DFT results

r2SCAN+rVV10 gives Mn3Zn5 (Cmmm, orthorhombic) (remark: the magnetic order is undecided) a net magnetization of 0.46 μB per atom. r²SCAN predicts that CoNi3Ge4 (P21/m, monoclinic) has a net magnetization of 0.00 μB per atom. r2SCAN+rVV10 predicts that MgPtIn4 (I4/mcm) has a net magnetization of 0.00 μB per atom. HSE06+D3 gives InGeSe (R-3m, rhombohedral) a net magnetization of 0.00 μB per atom. r2SCANh predicts that La4Ti5Si4O22 (C2/m, monoclinic) has a net magnetization of 0.06 μB per atom. r2SCAN+U gives FeCr(PO4)2 (P21/m) a net magnetization of 0.00 μB per atom. r²SCAN predicts that B82 Ni2In has a net magnetization of 0.00 μB per atom. r2SCAN+rVV10 predicts that Cu2MoBr6 (C2/m, monoclinic) has a net magnetization of 0.00 μB per atom. r2SCAN+rVV10 predicts that Pb3GeI8 (R-3m, rhombohedral) has a net magnetization of 0.00 μB per atom. r²SCAN predicts that Ni5Ir6 (P-1) (remark: the magnetic order is undecided) has a net magnetization of 0.25 μB per atom. r²SCAN predicts that Na3Ba9Rh2 (P-3m1, trigonal) has a net magnetization of 0.00 μB per atom. r2SCAN+rVV10 gives Al4GeSb2Te (I-42m, tetragonal) a net magnetization of 0.00 μB per atom. r2SCAN+rVV10 gives NaSbI4 (C2/m) a net magnetization of 0.00 μB per atom. r²SCAN predicts that Cu2HgIn2S5 (Cm, monoclinic) has a net magnetization of 0.00 μB per atom. r²SCAN predicts that Tb2Tl (Pmmn) (remark: 4f moments left out; the magnetic order is undecided) has a net magnetization of 0.30 μB per atom. r²SCAN predicts that Bi6RuO12 (P-1, triclinic) has a net magnetization of 0.00 μB per atom.